PET-MAD-S 1.6 (machine-learned potential) gives Cs₂NaAsBr₂Cl₄ [I4/mmm] a formation energy from the elements of -1.65 eV/atom. PET-OMAD-S (machine-learned potential) gives V₃Cr [Fm-3m] an elastic constant C11 of 267.9 GPa, an elastic constant C12 of 143.5 GPa and an elastic constant C44 of 0.23 GPa.